{"compound": "restructured clean m-HfO2(001) after adsorption of 2.8 HF molecules per nm²", "system": "1.05 nm² slab cell", "method": "r²SCAN+rVV10", "remark": "a rebuilt layer, which a real surface needn't reach; from a provisional projection", "mean ICOHP of the intact back bonds to Hf before the modification (surface O bonded to 1 H of the added atoms) [eV]": -7.05, "mean ICOHP of the intact back bonds to Hf after the modification (surface O bonded to 1 H of the added atoms) [eV]": -4.36}